| Crystal | Symmetry | System | Method | Remark | Result |
|---|---|---|---|---|---|
| ordered Ge0.0625Si0.9375 | R3 | aluminum-for-silicon substitution (site 5 of 7), site fraction 1/30 | r2SCAN+SOC | - | substitution energy 0.4 eV |
| SrAu2ZnSn | I-4m2 | (100) surface, 11.0 Å film | DFT (PBEsol) | - | work function φ 3.9 eV |
| InAu2Sb | Pm | neutral gold vacancy defect (next to 2 Au, 4 In and 2 Sb), cell size N_atoms = 32 | HSE06 hybrid DFT | - | density of states within about 0.4 eV of the Fermi energy 0.344 states/eV per atom |
| Pd5Ag7Sn3Sb | Pm | zinc-for-silver substitution (site 6 of 7), site fraction 1/14 | SOGGA | doubtful: it includes the strain energy of another functional's geometry | substitution energy -0.3 eV |
| SrMnSi | - | (100) slab, ~10 Å thick, indexed on the ordered crystal's axes, outermost Sr replaced by La | HSE12 | - | calculated electronic band gap 0.0 eV |
| Ba2Ga3Sn5 | P-4m2 | neutral barium vacancy defect, supercell size: 30 atoms, reference: pure elements | GAM | doubtful: it includes the strain energy of another functional's geometry | formation enthalpy 1.3 eV |
| Si2AsNO | P21 | - | HSE06 hybrid DFT | - | optical absorption threshold at 10 per micron 3.885 eV; reflectance at 589 nm 16.83 %; n(589 nm) 2.391; imaginary refractive index (589 nm) 0.000; n(193 nm) 2.252; imaginary refractive index (193 nm) 1.410 |
| ScNi2Cu4 | I4/mmm | lutetium-for-scandium substitution, site fraction 1/4 | r2SCAN meta-GGA | - | a-axis length 6.119 Å; unit-cell edge length c 4.731 Å; mean distance between the dopant and its 20 nearest neighbours 3.015 Å; lattice volume change on a per-atom basis 0.835 % |
| WRh3 | P6_3/mmc | iridium-for-tungsten substitution, site fraction 1/6 | r2SCAN+rVV10 | - | density of states within about 0.4 eV of the Fermi energy 0.862 states/eV per atom |
| LiLa2FeO6 | R-3 | - | DD-RSH-CAM | not the ground state | calculated max. energy gap near EF 1.892 eV; calculated E_gap (HOMO-LUMO) 1.892 eV; highest spin moment of any atom 3.447 Bohr magnetons |
| Sc5N4 | R-3m | - | DFT-LDA | doubtful: it includes the strain energy of another functional's geometry | E_form -2.1 eV per atom |
| Sr2Bi2O2Te3 | C2/m | - | r2SCAN+D4 | - | calculated Eg^dir 1.479 eV |
| V2FePt6 (10-10) | P-62m | thickness t = 6.4 Å | HSE12s | not the ground state | total magnetic moment per atom 1.0 Bohr magnetons per atom |
| Ta5GaSi2 | Fmmm | - | HSEsol | - | density of states within about 0.4 eV of the Fermi energy 0.204 states/eV per atom |
| Ca4InSb | P4/mmm | (101) surface, 17.2 Å film | r2SCAN meta-GGA | - | ionization potential 2.4 eV |
| TiAl8 | I4/mmm | (110) surface, 12.2 Å film | DFT-LDA | - | calculated electronic band gap 0.0 eV |
| Cs2ZnPo2 | C2/c | Al substituting for Zn, 1 in 6 | r2SCAN meta-GGA | doubtful: the moment doesn't fit the electron count, so bands are partly filled on this k-mesh | total magnetic moment per cell 0.778 Bohr magnetons; highest spin moment of any atom 0.123 Bohr magnetons |
| Be2Hf (11-20) | P6/mmm | thickness t = 7.5 Å | r2SCAN meta-GGA | - | surface energy γ 2.8 J m⁻² |
| Ag2CuSiS4 | I-4 | antimony-for-silicon substitution, site fraction 1/4 | rVV10 | doubtful: it includes the strain energy of another functional's geometry | substitution energy 1.6 eV |
| CdGa2HfO6 (10-10) | P-3m1 | thickness t = 8.9 Å | r2SCAN meta-GGA | - | ionization potential 5.9 eV |
| MgHfZr3N5 | Cm | - | MACE-MPA-0 (machine-learned potential) | - | isotropic shear modulus μ (Hill approximation) 133.1 GPa; isotropic Young's modulus in the Voigt–Reuss–Hill (VRH) scheme 332.3 GPa; maximum phonon frequency at Γ (simulation cell) 465.0 cm⁻¹; formation energy referenced to the I4/m phases of MgHf4N5 and MgZr4N5 -0.762 meV/atom; Poisson's ratio (Voigt–Reuss–Hill average) 0.248; vL (polycrystal) 7.179 km s⁻¹ |
| cubic perovskite BaNbO3 | Pm-3m | - | HISS | doubtful | density of states within about 0.4 eV of the Fermi energy 0.247 states/eV per atom |
| Hf3Zr4VN8 | R-3m | neutral antisite vanadium on the zirconium sublattice (site 2 of 2), cell size N_atoms = 32 | PBEsol+DMFT | - | long-time d-shell moment in the paramagnet (maximum over sites) 2.387 Bohr magnetons; maximum short-time (τ = 0) d-shell moment 2.666 Bohr magnetons |
| ZrPtSe2Te2 | P-3m1 | neutral interstitial hydrogen, cell size N_atoms = 24 | rev-vdW-DF2 | - | density of states within about 0.4 eV of the Fermi energy 0.246 states/eV per atom |
| RbMgBi | P4/nmm | - | SevenNet-0 (machine-learned potential) | - | volume per atom 38 A^3/atom |
| NiSeS | P213 | (001) surface, 14.2 Å film | optB86b-vdW | - | density of states within about 0.2 eV of the Fermi energy 0.721 states/eV per atom |
| Al2SSe2 | Imm2 | neutral selenium vacancy defect, supercell size: 45 atoms, reference: pure elements | DFT-LDA | doubtful: it includes the strain energy of another functional's geometry | formation enthalpy 3.7 eV |
| HfIrCoIn | F-43m | (110) surface, 6.7 Å film | DFT (PBEsol) | - | density of states within about 0.2 eV of the Fermi energy 0.746 states/eV per atom |
| VZn7 | Fm-3m | neutral Zn-on-V antisite, 32-atom cell | r2SCAN meta-GGA | - | average outward breathing displacement of the defect's nearest neighbours 0.020 Å; greatest distance moved by any host atom 0.020 Å |
| Zn2Ge3O8 | - | (100) slab, with a thickness of about 10 Å, orientation given in the ordered crystal's own axes | DFT-LDA | - | electron affinity 4.5 eV |
| KSnFI2 | P21/m | sheet, 1 layer | HISS | - | calculated electronic band gap 3.7 eV |
| MgSc3Fe8 | R3m | neutral iron vacancy defect (site 2 of 4), cell size N_atoms = 36 | r2SCAN meta-GGA | - | density of states within about 0.4 eV of the Fermi energy 0.793 states/eV per atom; spin polarization near EF -39.09 %; total magnetic moment per cell 42.94 Bohr magnetons; highest spin moment of any atom 2.340 Bohr magnetons |